First-principles data

crystal; space group; case; functional; result
Be6S5O; P31m; +0.8% biaxial strain parallel to (0001); DFT-r2SCAN; static dielectric constant 8
In2GaAlSb4; I-4; -; DFT-PBEsol; bulk modulus 48 GPa
Al2CaSr; Amm2; -; DFT-HSE06; formation energy -0.2 eV per atom
GaFe3Si2; P6/mmm; -; DFT-HSE06; calculated band gap 0.0 eV
Sn2Ge2SSe3; R3m; under uniaxial strain of -0.75% in the [11-20] direction; DFT-HSE06; volume 25 Å³ per atom
B2PAs; P-4m2; -3.6% strain along [100], no Poisson relaxation; DSH; calculated band gap 1.4 eV
PdAuCaGe2; I-4m2; -; PET-OMat-S (machine-learned potential); formation energy -0.6 eV per atom
Ni3IrLu2; R-3m; -; DFT-PBEsol; volume 15 Å³ per atom